Simulation summary

ordered Cs0.5Rb0.5InI2 (space group No. 5) | BLYP | theoretical bandgap energy 2.3 eV
Ge2Si (space group No. 156), biaxial ε∥ = -0.75%, (0001) plane | HLE17 | theoretical bandgap energy 0.9 eV
NbTi (space group No. 65) | HSE12 | theoretical bandgap energy 0.0 eV
ordered Ga0.4Al0.6P (space group No. 160), at 4 GPa | PBEsol | theoretical bandgap energy 1.3 eV